Simulation summary

CGeSi [Cm], neutral Si vacancy (next to 2 C), supercell size: 36 atoms by BEEF-vdW → density of states within about 0.4 eV of the Fermi energy 0.185 states/eV per atom
AsCu4Hf4S15Sc4 [Pm] by r2SCAN → cell parameter a 7.344 Å, unit-cell edge length b 7.355 Å, lattice parameter c 10.47 Å
IrScTi [Pnma] by PBEsol (remark: without LO-TO splitting) → highest-frequency Γ mode without LO–TO splitting 295 cm-1
Al3LaMn [R-3m], Mg on the Mn site, 1 out of 7 by PET-OMat-S (machine-learned potential) → energy of substitution 3.18 eV
Al4PtSi [P4/mmm], Bi on the Si site, 1 out of 4 by WC → density of states within about 0.4 eV of the Fermi energy 0.313 states/eV per atom
rock-salt ZrN [Fm-3m] by rev-vdW-DF2 → density of states within about 0.4 eV of the Fermi energy 0.327 states/eV per atom
Te8Ti5 [C2/m], neutral C in an interstitial position, supercell size: 26 atoms by r2SCAN+SOC → density of states within about 0.4 eV of the Fermi energy 0.670 states/eV per atom
Mo4Ta3 (0001) [R-3m], 13.0 Å slab by HISS → calculated band gap Eg 0.00 eV
S3SeSn2 [Cm], 2D slab, 2-layer by rev-vdW-DF2 → calculated lowest direct band-gap energy E_dir 0.962 eV
YAg5 [F-43m], neutral Y vacancy, 24-atom cell, Ag-rich by LDA (remark: doubtful: it includes the strain energy of another functional's geometry) → formation enthalpy 2.76 eV
Mg2Zn3SSe4 [R3m] by PET-OMat-S (machine-learned potential) → bulk modulus K 52 GPa
Li2Se4SnSr (100) [I-42m], 10.5 Å slab by HISS+SOC → ionization potential 7.08 eV